With HSE06@PBE, we obtain for GeSi2N4 (Cc) (uniaxially strained by -0.5% along [010]) a calculated band gap of 4.8 eV.
With DFT-PBEsol, we obtain for YNaAsBr (P4/mmm) a volume of 24 Å³ per atom.
Calculations on MoSSe (P-6m2) (+3% biaxial strain in (0001), no Poisson relaxation) with vdW-DF-C09 (remark: doubtful: the gap is so narrow that the bands may be inverted) yield a hole mass (harmonic mean over directions) of 0.716 m_e.
Calculations on TiHfPbCaO6 (P-42_1m) with DFT-PBE (remark: doubtful) yield an electron effective mass of 0.79 electron masses.
In the lab, ZnSe (F-43m) shows a band gap of 2.6 eV (300 K). With B3PW91, we obtain for zincblende zinc selenide (F-43m) a calculated band gap of 2.5 eV.
With DFT-r2SCAN, we obtain for BaN2 (barium pernitride) (C2/c) (uniaxially strained by -3.6% along [100]) a longest distance from Ba to its first shell of neighbours of 3.058 Å and a mean transverse strain of 1.271 %.
With PBE0@PBE, we obtain for In3P2As (Cc) (uniaxially strained by -0.5% along [001]) a calculated smallest direct gap of 1.606 eV.
Calculations on ordered AlP0.5As0.5 (P3m1) with GFN1-xTB (tight binding) yield a volume of 21 Å³ per atom.
In experiments on LaCoO3 (phase not stated), the saturation moment per atom is 0.14 μB (film, 10 K, epitaxially strained on LSAT(111)). Calculations on cubic lanthanum cobaltite (Pm-3m) with PW91 (remark: doubtful) yield a magnetic moment of 0.3 μB per atom.
Calculations on In4PBiSb2 (Pmm2) with DFT-PBEsol yield a density of 5.955 g/cm³, a mean distance to the nearest neighbour of 2.748 Å, a lattice constant a of 4.525 Å, a lattice constant b of 4.526 Å, a lattice constant c of 12.84 Å and a mean distance from the Bi site to its 4 nearest neighbours of 2.863 Å.
Calculations on HfAl3 (hafnium trialuminide) (Pm-3m) (in the unit cell of HfRh3) with DFT-r2SCAN (remark: doubtful) yield a mean Fermi velocity of 8.377 10⁵ m/s.
Calculations on a 2D slab of TiS2 (titanium disulfide) with DFT-PBEsol yield a mean distance to the nearest neighbour of 2.402 Å, a height between the outermost atoms of 2.857 Å, a lattice constant a of 3.345 Å and a mean distance from the Ti site to its 6 nearest neighbours of 2.402 Å.